{"formula": "MgAgSb", "sg": "F-43m", "xc": "HSE06 hybrid DFT", "remark": "doubtful: it includes the strain energy of another functional's geometry", "ΔHf [eV per atom]": -0.28}
{"formula": "Pb₈S₃Se₄Te", "sg": "R3m", "xc": "DFT (PBEsol)", "remark": "without LO-TO splitting", "top zone-centre optical mode [cm-1]": 215}
{"formula": "In₂VNb₅", "sg": "I4/mmm", "xc": "DFT (PBEsol)", "lowest optical phonon frequency at Γ (imaginary shown as negative) [cm-1]": 87.25}
{"formula": "Ca₄GeTe₅", "sg": "I4", "xc": "HISS+SOC", "calculated direct band gap [eV]": 2.812}
{"formula": "CdMgSTe", "sg": "Pmm2", "xc": "HSE06 hybrid DFT", "calculated direct band gap [eV]": 1.930}
{"formula": "ordered Mg₀.₅Zn₀.₅O", "sg": "P4/nmm", "case": "(4+4) SL", "xc": "evGW@r2SCAN", "calculated bandgap [eV]": 4.52, "experiment": "Mg0.5Zn0.5O (alloy): band gap = 4.5 eV (film)"}
{"formula": "Cu₂AgAsTe₄", "sg": "Pmn2₁", "xc": "MACE-MPA-0 (machine-learned potential)", "K0 [GPa]": 40}
{"formula": "InAgPdCo", "sg": "Pmmm", "case": "+4.5% [001]/[010] shear strain", "xc": "PBEsol+DMFT", "calculated bandgap [eV]": 0.00}
{"formula": "NiFeAs", "sg": "P6̄2m", "xc": "DFT (PBEsol)", "remark": "not the ground state", "elastic stiffness constant C33 [GPa]": 248.6, "elastic stiffness constant C44 [GPa]": 82.72, "maximum spin magnetic moment on a single atom [μ_B]": 1.540, "Poisson's ratio (Hill)": 0.347, "longitudinal sound velocity vl (polycrystalline) [km/s]": 5.580, "transverse wave speed cT in a polycrystalline solid [km/s]": 2.699}
{"formula": "BiCa₂Sb₂", "sg": "Immm", "case": "biaxial ε∥ = -1.2%, (100) plane", "xc": "rev-vdW-DF2", "atomic volume [Å^3/atom]": 30.7}
{"formula": "Zn₆SSe₅", "sg": "P3m1", "xc": "DFT (PBEsol)", "lowest optical phonon frequency at Γ (imaginary shown as negative) [cm-1]": 32.64, "average ε∞": 7.047, "κl,avg (300 K) [W m-1 K-1]": 13.50, "κph(300 K) perpendicular to the c axis [W m-1 K-1]": 14.40, "orientation-averaged phonon thermal conductivity at 300 K for isotopically pure material [W m-1 K-1]": 14.03, "long-wavelength refractive index n∞ averaged over polarisation directions": 2.655}
{"formula": "NiSrBr₆", "sg": "R3̄m", "case": "fixed RaNiBr₆ cell", "xc": "PET-MAD-S 1.6 (machine-learned potential)", "remark": "without LO-TO splitting", "top zone-centre optical mode [cm-1]": 256}
{"formula": "Rh5Pt", "sg": "Cmmm", "xc": "r2SCAN+rVV10", "near-Fermi-level density of states (DOS, window half-width ≈ 0.2 eV) [states/eV per atom]": 1.370}
{"formula": "Hf₂ZrSe₄Te₂", "sg": "P3m1", "xc": "HSE06+D3(BJ)", "near-Fermi-level density of states (DOS, window half-width ≈ 0.2 eV) [states/eV per atom]": 0.112}
{"formula": "Ca4GeAs", "sg": "P4/mmm", "case": "on the lattice of Ca4SnAs", "xc": "optB88-vdW", "near-Fermi-level density of states (DOS, window half-width ≈ 0.2 eV) [states/eV per atom]": 0.498}
{"formula": "Ga2Al2N3P", "sg": "P3m1", "xc": "SevenNet-l3i5 (machine-learned potential)", "Voigt–Reuss–Hill shear modulus [GPa]": 39.23, "aggregate Young's modulus Y (VRH) [GPa]": 106.5, "elastic stiffness constant C11 [GPa]": 176.7, "elastic stiffness constant C12 [GPa]": 72.86, "elastic stiffness constant C13 [GPa]": 102.3, "elastic stiffness constant C33 [GPa]": 242.6}
{"formula": "ordered Ge₀.₇₅Si₀.₂₅", "sg": "Pmma", "case": "biaxial ε∥ = +3%, (010) plane", "xc": "DFT (PBEsol)", "lowest optical phonon frequency at Γ (imaginary shown as negative) [cm-1]": 65.74}
{"formula": "Mg2ZrS2O2", "sg": "Cm", "xc": "DFT (PBEsol)", "K0 [GPa]": 86}
{"formula": "Al₂CuAg", "sg": "I4̄m2", "xc": "GAM", "near-Fermi-level density of states (DOS, window half-width ≈ 0.2 eV) [states/eV per atom]": 0.358, "Fermi-surface average of vF [10⁵ m/s]": 8.970, "polarization-averaged intraband plasma energy [eV]": 7.779, "ρ0λ averaged over transport directions [10⁻¹⁶ Ω m²]": 8.471}
{"formula": "Mo₂TaTi", "sg": "Pmmm", "xc": "HSE06 hybrid DFT", "transverse wave speed cT in a polycrystalline solid [km/s]": 2.307, "elastic Debye temperature θD [K]": 306.7}
{"formula": "Zn₅LaP", "sg": "P4/mmm", "xc": "DFT (PBEsol)", "ΔHf [eV per atom]": 0.03}
{"formula": "Ga₃TlTe₄S₄", "sg": "P1", "xc": "PET-OMat-S (machine-learned potential)", "elastic Debye temperature θD [K]": 145.8}
{"formula": "Au2CuSb2Sn", "sg": "R3m", "xc": "PET-MAD-S 1.6 (machine-learned potential)", "ΔHf [eV per atom]": 0.06}
{"formula": "GaHf₂", "sg": "I4/mcm", "xc": "DFT (PBEsol)", "resistivity ρ at 300 K [μΩ cm]": 33.5}